When interstitial C in AuAl2 (Fm-3m) (under 1 bar each of CH4 and H2, if no compound forms) is calculated with r²SCAN (remark: not checked against measurements), the log10 of the solubility in C atoms per host atom (100 °C) is -49.9, the log10 of the solubility in C atoms per host atom (400 °C) is -25.2 and the log10 of the solubility in C atoms per host atom (800 °C) is -13.4.